DFT results

| formula | case | functional | remark | ¹⁷O quadrupolar coupling constant C_Q [MHz] | quadrupolar asymmetry |
|---|---|---|---|---|---|
| amorphous InGaZnO4 (cooled at 270 K/ps) | O atom (neighbours Ga at 1.87 Å (which has 4 O), In at 2.07 Å (5 O), In at 2.14 Å (5 O); 2.31 Å from the defect) at an O vacancy holding one H (charge +1; as H on metal; the missing O was bonded to 2 In and 1 Ga; nearest metals Ga at 1.9 Å, In at 2.1 Å, In at 2.5 Å, Ga at 3.5 Å and In at 3.5 Å) | DFT-r2SCAN | such values missed their lab check; a learned potential made the glass | 5.17 | 0.22 |